| Compound | Symmetry | Case | Functional | Remark | Result |
|---|---|---|---|---|---|
| an As dangling bond (backed by one Al, one Ga and one In) with added SH near the interface of Al2O3 on As-terminated In0.5Ga0.5As(001) | - | 1.1 Å into the In0.5Ga0.5As from interface 1, the upper As-terminated (001) face of In0.5Ga0.5As against Al2O3 | r²SCAN | one site in one model; the site was built around H, so may be tight; a lower structure may be missing; the passivant doesn't stay bonded at the defect; the defect moves or rebonds away from this site; not checked against measurements | passivation reaction energy (negative if exothermic) exchanging atoms with orthorhombic S8 and H2 molecules (Fermi level at mid-gap of In0.5Ga0.5As) -0.78 eV; passivation energy E_pass (H₂S in, 1/2 H₂ out, negative = exothermic) at midgap Fermi level of In₀.₅Ga₀.₅As -0.49 eV |
| zinc-blende ZnSe | - | lithium–chlorine defect pair (Li_Zn–Cl_Se), charge 0, atom: Li with 1 Cl at 2.46 Å and 3 Se at 2.48 Å, part of the defect | r2SCAN ΔSCF | such values missed their lab check, which had only other elements | Li 1s core-level shift with respect to Li_Zn in the -1 charge state 1.02 eV; Li 1s initial-state CLS vs. Li_Zn (q = -1) 0.82 eV; final-state relaxation contribution to the Li 1s BE shift (reference: Li on the Zn sublattice at charge -1) 0.20 eV |
| 4 Re atoms clustered on an α-cristobalite SiO₂(101) surface having 4.9 single surface hydroxyls (one OH per Si) per nm² | - | lowest total energy among the structures sampled, no cluster-surface reaction | r2SCAN+rVV10 | this method missed its lab check; may include a change of the surface itself; rests on an intact structure that is metastable against reacting with the surface | binding energy per atom relative to isolated adatoms (positive = bound) 3.15 eV; energy cost of splitting off one atom as an isolated adatom 5.15 eV; energy per atom relative to the bulk metal 4.38 eV; cohesive energy per atom of the adsorbed cluster, including its bonding to the surface, vs. free atoms (positive = bound) 3.58 eV; splitting energy into 2-atom + 2-atom adsorbed clusters 5.39 eV |
| rs-AlN with 4.17 cation% Sr and 4.17 cation% Hf | - | unstressed, disorder represented by a single Al₄₄Sr₂Hf₂N₄₈ quasirandom cell | r2SCAN+rVV10 | - | effective coordination number (ECN) of N 5.7; mean bond distance of N to its bonded neighbours 2.044 Å |
| individual Fe atom on the (110) surface of W | - | - | GGA-PBEsol | the same calculation in r2SCAN+rVV10 missed its lab check on barriers | hopping barrier along the easiest diffusion direction 0.589 eV |
| H/Si(110) (H-capped everywhere but the reacting site) | - | band of the Si-H stretch of SiH bonded to Ge and two Si (one mode per cell) at the reacting site after the step AsH3(g) → AsH2* + H* (at two bonded surface atoms (bare Ge and bare Ge)), 1.3 nm² per periodic cell | GGA-PBEsol | not checked against measurements; the product may have lower forms; rough, from few k-points | per-cell infrared absorption intensity summed over x and y in the surface plane 85 km/mol |
| 4H-silicon carbide | - | phosphorus–magnesium defect pair (P_C–Mg_Si), on the quasi-cubic site of C and the quasi-cubic site of Si, net spin 1 μB at charge 0 and 0 μB at charge -1 | HSE | such values missed their lab check | photoluminescence linewidth at 0 K for recombination of a conduction-band electron with the defect in charge state 0 0.41 eV; spectral width of the emission at T = 0 K (h⁺ capture, initial q = -1) 0.34 eV |
| zinc-blende GaP | F-43m | Tc on Ga's site, in its lowest form at each charge | r²SCAN | not checked against measurements | triply degenerate eigenvalue of the elastic dipole tensor (q = 0, > 0 for dilatation of the crystal) -1.3 eV |
| clean β-Ga₂O₃(010) surface | - | surface O atom (bonded to 2 Ga, and to Al of the adsorbate; 0.4 Å above the adsorbate-free surface's top heavy atom) beside reacted AlEt3 (split into C4H10Al (on Ga and O) and C2H5 (on Ga)), surface coverage 0.73 nm⁻² | r2SCAN on r2SCAN+rVV10 geometries | the surface is metastable, as it has a lower form; other products may be lower | ground-state Bader charge of O -1.41 e; final-state Bader charge of O, including the core-hole charge -0.85 e |
| polar Pca2₁ Hf₀.₅Zr₀.₅O₂ with cation-site fractions of 12.5% Sc and 6.25% W | - | zero stress, single Hf₁₃Zr₁₃Sc₄W₂O₆₄ SQS, homogeneous polarization switching via the tetragonal phase | HSE06 on r2SCAN+rVV10 geometries | the tetragonal structure is distorted | calculated bandgap (at the transition state) 4.0 eV |
| Cu-Al compound Cu₃Al | Pmmn | isolated [001] wire in vacuum, 0.64 nm in diameter,, with a the shorter of a and b, 12 atoms per period, composition Al₃Cu₉ | RPBE on rescaled r2SCAN geometries | not checked against measurements; partly reconstructed from the ideal cut | E − E_bulk per atom at 0 K 0.733 eV/atom; excess energy per unit nominal surface area at 0 K 1.49 J/m^2 |
| B on Si's site near the interface of pseudomorphic Si0.75Ge0.25 on Si(001) | - | 2.0 Å into the Si from interface 1, at a site bonded to 4 Si | r²SCAN | one site in one model; shallow levels aren't counted | thermodynamically stable charge state for all Fermi levels in the Si₀.₇₅Ge₀.₂₅ gap -1 e |
| HfO₂ on In₃GaZn₂O₈ (both amorphous) | - | Ga atom (bonded to 5 O at 1.88 to 2.05 Å; 3.1 Å from the defect's centre; 3.5 Å into the amorphous In3GaZn2O8 from the interface) at an O vacancy with added 2 H (charge +4; 2.1 Å into the amorphous In3GaZn2O8 from the interface) in a stack | PBEsol ΔSCF on HSE06 geometries | atoms' shifts narrowly missed their lab check; one small model of the interface; includes a wider rearrangement of the stack; the passivant doesn't stay bonded at the defect | gallium 2p binding energy minus its average over the interior of the amorphous In₃GaZn₂O₈ lacking the defect 0.81 eV; ΔE_init(Ga 2p) relative to the mean binding energy inside defect-free a-In₃GaZn₂O₈ 0.79 eV; total minus initial-state Ga 2p BE shift, both measured from the mean line inside the amorphous In₃GaZn₂O₈ with the defect absent 0.02 eV |
| HfC | Fm-3m | dissolved Mg, rich limits set by the pure elements or spontaneous vacancies, ignoring other compounds | r²SCAN | not checked against measurements | equilibrium interstitial diffusion activation energy Q in the Hf-rich limit, measured from its lowest-energy site 5.48 eV; equilibrium interstitial diffusion activation energy Q in the C-rich limit, measured from its lowest-energy site 6.93 eV |
| HCHO* → HCO* + H* step on a θ-CuAl₂(101) slab with mixed Al/Cu termination | - | - | harmonic transition-state theory on optB88-vdW//rev-vdW-DF2 | the same calculation in rev-vdW-DF2 missed its lab check on barriers | log₁₀ of the forward rate constant kf (s⁻¹) at 200 °C 2.7; log₁₀ of the forward rate constant kf (s⁻¹) at 300 °C 4.6; log₁₀ of the forward rate constant kf (s⁻¹) at 400 °C 5.9; log₁₀ of the surface reaction probability per collision from the gas phase at 300 °C 0.0 |
| interstitial O₂ in amorphous Ga-Zn-O (Ga:Zn = 2:1) | - | adjacent to a void, where the charge 0 state is a triplet O₂ molecule with no metal bound to either O, Fermi energy at the conduction band edge, relative to gaseous O₂ | HSE06 (relaxed in HSE06) | a learned potential made the glass; not checked against measurements, and a related check on crystals missed; without dispersion; one site in one model | formation energy in charge state 0 0.49 eV; formation energy in charge state -1 0.06 eV |
| CF₃COOH(ads) on bare monoclinic-phase ZrO₂(-111) | - | adsorbed as the whole molecule, 0.75 per square nanometre | r2SCAN+rVV10 | at best metastable, as a reacted form is lower in r2SCAN+rVV10; a bond of the surface opens | surface distortion energy 1.55 eV; molecular deformation energy on adsorption 2.25 eV; interaction energy between the distorted adsorbate and distorted surface -5.98 eV; nonlocal dispersion contribution to the adsorption energy -0.36 eV |
| amorphous phase of In-Ga-Zn-O with 3:1:1 cation stoichiometry | - | H atom (neighbours Ga at 1.58 Å (which has 4 O); nearest O at 2.53 and 2.60 Å; H at 1.77 Å) at an O vacancy holding two H (charge +2; as one H on metal and a hydroxyl; the missing O was bonded to 1 In and 2 Ga; nearest metals Ga at 1.9 Å, Ga at 2.2 Å, In at 2.8 Å, In at 3.4 Å and In at 3.5 Å) | HSE06 on r2SCAN geometries | such values missed their lab check, which had only other elements; a learned potential made the glass | ²H QCC (C_Q) 0.073 MHz; quadrupolar asymmetry 0.04 |
| aqueous reduction reaction [TiOCl₃(H₂O)₂]⁻ + H⁺ + e⁻ ⟶ [TiCl₃(OH)(H₂O)₂]⁻ | - | - | LC-ωPBE-D3(BJ)/SMD//B3LYP-D4 with no outer waters | the same calculation in ωB97M-V/SMD missed its lab check; the method's mean absolute error on like measurements is 0.44 V | E⁰ vs. standard hydrogen electrode 0.17 V |
| B diffusion along the coincidence interface of Rh(111) with Ta-terminated WC-type TaN(0001) | - | matched at 16:13 surface cells, rotated by 13.9°, TaN strained by 1.5% and 1.5% | GGA-PBEsol | the same calculation in r2SCAN missed its lab check; an idealized interface | energy barrier for interstitial boron migration parallel to [-101] 1.98 eV; energy barrier for interstitial boron migration parallel to [1-21] 1.98 eV |
| bare wurtzite ZnO(10-10) | - | reaction InMe2* → InMe* + Me* (further dissociation; following InMe3 → InMe2* + Me*; the grafted In is bonded to two O of the surface), 1.34 nm² cell | r2SCAN+rVV10 | not checked against measurements | energy of the products relative to the reactants 0.78 eV; reaction energy into the product at the optimal site identified 0.71 eV |
| Nb₂O₅ glass | - | reaction Nb-O + HCl → Nb-Cl + H-O of one molecule with one Nb-O bond, single reaction site picked for a low TS: breaking bond 2.09 Å, first shell of attacked Nb 5 O, first shell of leaving O 2 Nb, angle at leaving atom 127° | PBE0-D3(BJ) on r2SCAN+rVV10 geometries | a learned potential made the glass; the molecule falls apart with no barrier; the attacked bond doesn't fully break | calculated product-state energy gap of the cell at the Gamma point 4.84 eV |
| bare Si0.5Ge0.5(100), with buckled dimers (p(2×2)) | - | one impact of a neutral 25 eV Ar atom, incident along the normal, aimed at a point 0.1 Å from the middle of the widest gap between the top atoms, on a line that passes 0.51 Å from Ge 2.9 Å below the top and 1.52 Å from Ge 4.3 Å below the top, slab at 0 K | r2SCAN+rVV10 on r2SCAN geometries | not checked against measurements; one trajectory, not a mean; too near zero to tell its sign | reaction energy for initial slab + free projectile → relaxed slab + outgoing species at rest 0.05 eV |
| SiF₃I on Co/Si-terminated CoSi₂(110) | - | - | r2SCAN+rVV10//rev-vdW-DF2 | the same calculation in rev-vdW-DF2 missed its lab check | chemisorption or physisorption energy (negative if bound) -0.57 eV; formation energy ΔEf with respect to gaseous HF, SiH₄, HI and H₂ -5.30 eV |
| amorphous phase of InGaZnO₄ (3 K/ps quench) | - | O atom (neighbours Ga at 1.81 Å (which has 4 O), Ga at 1.89 Å (4 O), In at 2.15 Å (6 O)), pristine, quenched model 5, 1 eV broadening, energies calibrated against the measured ZnO peak | LAK with a full core hole on r2SCAN geometries | such values missed their lab check; a learned potential made the glass | O K-edge absorption threshold (taken at a cross-section of 0.25 Mb) 532.58 eV; O K-edge XAS intensity-weighted average energy (IWAE, 528–548 eV) 538.60 eV; O K-edge XAS peak position (1st of 4 peaks) 534.4 eV; E_peak (O K-edge XAS, 2nd of 4 peaks) 536.3 eV; energy position of peak 3 of 4 in the O K-edge absorption spectrum 538.6 eV; energy position of peak 4 of 4 in the O K-edge X-ray absorption near-edge structure 544.6 eV |
| tantalum mononitride (TaN) | P-62m | Ca dissolved, chemical potentials bounded by the elemental phases or spontaneous vacancy formation, competing compounds not considered | PBEsol on r2SCAN geometries | the same calculation in r2SCAN missed its lab check; may not be converged with the cell's size; this route is in doubt | equilibrium Ea for Ta-vacancy-assisted diffusion from the ground-state site, Ta-rich 7.26 eV; equilibrium activation energy for diffusion by the Ta vacancy mechanism, relative to its most stable site (N-rich limit) 4.57 eV |
| zinc-blende boron nitride | - | cobalt replacing boron (Co_B), charge 0, spin 1, about Cs symmetry, nucleus: B with 4 N at 1.51 to 1.57 Å, 2.63 Å from the atom with the most spin | HSE | in a test radical the isotropic part was over 25% off the all-electron value | A(¹¹B) principal value (smallest in magnitude) 0.01 MHz; intermediate-magnitude principal value of the ¹¹B hyperfine tensor 0.39 MHz; largest-magnitude principal value of the ¹¹B hyperfine tensor 3.53 MHz; core contribution to A_iso(¹¹B) 0.01 MHz |
| amorphous indium zinc oxide with an atomic In:Zn ratio of 5:1 | - | In atom (bonded to 5 O; to 6 O without the defect; 2.28 Å from the defect) at an O vacancy (charge 0; the missing O was bonded to 4 In; nearest metals In at 1.9 Å, In at 1.9 Å, In at 2.3 Å, In at 2.4 Å and In at 3.8 Å) | LAK on r2SCAN geometries | such values missed their lab check, which had only other elements; a learned potential made the glass; it may ionize in a larger cell | ¹¹⁵In nuclear quadrupole coupling constant (C_Q) 268 MHz |
| nickel disilicide (NiSi₂) | Fm-3m | vacancy-assisted gallium migration, substitutional on the Si site, paired with V_Si | PBEsol on r2SCAN geometries | not checked against measurements | impurity–vacancy binding energy (positive if attractive) -0.07 eV |
| TaP | I41md | free-standing 1.83 nm thick (100) film, 11 atomic layers, 300 K, current along [010], by projection on atomic spheres | r²SCAN | magnetic here, unlike the bulk, perhaps spuriously; functionals differ widely on its moments; very sensitive to the Fermi level | proportion of the total ballistic conductance G_bal on the Ta and P atoms of plane 1 from the top 16.8 %; proportion of the total ballistic conductance G_bal on the Ta and P atoms of plane 2 from the top 9.7 %; proportion of the total ballistic conductance G_bal on the Ta and P atoms of plane 3 from the top 8.5 %; proportion of the total ballistic conductance G_bal on the Ta and P atoms of plane 4 from the top 5.7 %; proportion of the total ballistic conductance G_bal on the Ta and P atoms of plane 5 from the top 6.4 %; proportion of the total ballistic conductance G_bal on the Ta and P atoms of plane 6 from the top 5.8 % |
| N-vacancy–2H complex near the interface of an Al₂O₃ overlayer on GaN(0001) | - | interface 1 (Al₂O₃ on Ga-polar GaN(0001)), 1.5 Å into the GaN | TASK | one site in one model; a metastable level in HSE06; the same calculation in HSE06 missed its lab check | (+2/+1) charge transition level above the VBM of GaN 0.13 eV; (+1/0) charge transition level above the VBM of GaN 2.88 eV; (0/-1) charge transition level above the VBM of GaN 2.00 eV |
| amorphous indium gallium oxide with an atomic In:Ga ratio of 3:1 | - | O atom (bonded to 2 In and 1 Ga; 3.29 Å from the defect) at an O vacancy (charge 0; the missing O was bonded to 2 In and 1 Ga; nearest metals In at 1.9 Å, In at 2.1 Å, Ga at 2.1 Å, In at 3.4 Å and In at 3.5 Å) | LAK on r2SCAN geometries | such values missed their lab check; a learned potential made the glass; it may ionize in a larger cell | ¹⁷O quadrupolar coupling constant C_Q 3.60 MHz |